{"compound": "CdTe", "system": "F replacing Te (F_{Te})", "method": "r2SCAN+rVV10 with HSE06 band edges", "remark": "such peaks were too low in GaN; this method missed its lab check on levels", "peak emission energy E_em for hole capture at charge -1 (if radiative) [eV]": 0.44}
{"compound": "Ta3N5", "space_group": "Cmcm", "system": "interstitial Au", "method": "r2SCAN with HSE06 band edges", "remark": "a lower state may be missing; such peaks were too low in GaN", "luminescence peak if a centre of charge +3 captures an electron radiatively [eV]": 0.72}
{"compound": "MgZn3Se4", "space_group": "P-43m", "system": "interstitial Fe, an ordered alloy", "method": "r2SCAN with HSE06 band edges", "remark": "a lower state may be missing; such peaks were too low in GaN", "luminescence peak if a centre of charge +2 captures an electron radiatively [eV]": 1.15}
{"compound": "ordered Hf0.5Zr0.5O2", "space_group": "P2_1", "system": "Cr interstitial defect (Cr_{i}), ordered alloy", "method": "r2SCAN with HSE06 band edges", "remark": "a lower state may be missing; such peaks were too low in GaN", "peak emission energy E_em for hole capture at charge +2 (if radiative) [eV]": 2.49}
{"compound": "monoclinic As2Se3", "space_group": "P2_1/c", "system": "Ar interstitial defect (Ar_{i})", "method": "r2SCAN+rVV10 with HSE06 band edges", "remark": "the carriers may be the host's own; a lower state may be missing; such peaks were too low in GaN", "peak emission energy E_em for hole capture at charge -2 (if radiative) [eV]": 0.94}
{"compound": "ceria (CeO2)", "space_group": "Fm-3m", "system": "interstitial Ni", "method": "r2SCAN with HSE06 band edges", "remark": "a lower state may be missing; such peaks were too low in GaN", "peak emission energy E_em for hole capture at charge +1 (if radiative) [eV]": 1.08}
{"compound": "ordered Mg0.125Zn0.875Se", "space_group": "F-43m", "system": "Na replacing Zn (Na_{Zn}), site 24g of an ordered alloy, 4 Se neighbours, ⟨d⟩ = 2.46 Å", "method": "r2SCAN with HSE06 band edges", "remark": "such peaks were too low in GaN; this method missed its lab check on levels", "luminescence peak if a centre of charge 0 captures an electron radiatively [eV]": 1.55}
{"compound": "Aurivillius-phase Ta2Bi2SrO9", "space_group": "Cmc2_1", "system": "P replacing Bi (P_{Bi})", "method": "r2SCAN with HSE06 band edges", "remark": "such peaks were too low in GaN", "peak emission energy E_em for hole capture at charge 0 (if radiative) [eV]": 1.77}